NbCo₂Si (Fm-3m) | PBEsol | volume 12.2 Å^3/atom
MoCo₅ (Cmmm), on the lattice of FeCo5 | HISS | theoretical bandgap energy 0.00 eV
Nb₃Ru₄Cu (I4/mmm) | PBEsol | DOS within ~0.2 eV of EF 0.349 states/eV per atom | Hill-averaged shear modulus GH 100.2 GPa | VRH Young's modulus 265.4 GPa | elastic tensor component C11 407.0 GPa | elastic tensor component C12 164.0 GPa | elastic tensor component C13 188.6 GPa
MgTi3Fe8 (R3m) | r2SCAN (remark: doubtful) | volume 13.4 Å^3/atom